Computed values

hexagonal NdPdP (neodymium palladium phosphide) (P6₃/mmc) by DFT (r2SCAN) → mean Bader charge (Nd) 1.70 e, mean Bader charge (Pd) -0.65 e, mean Bader charge (P) -1.05 e
orthorhombic Ba₃Si₄ (barium silicide) (Immm) by DFT (r2SCAN) → mean Bader charge (Ba) 1.09 e, mean Bader charge (Si) -0.82 e
MnRhIr4 (C2/m) by DFT (r2SCAN) → mean Bader charge (Mn) 0.97 e, mean Bader charge (Rh) -0.02 e, mean Bader charge (Ir) -0.24 e
tetragonal VAlGe (vanadium aluminum germanide) (P4/nmm) by DFT (r2SCAN) → mean Bader charge (V) 0.58 e, mean Bader charge (Al) 1.31 e, mean Bader charge (Ge) -1.89 e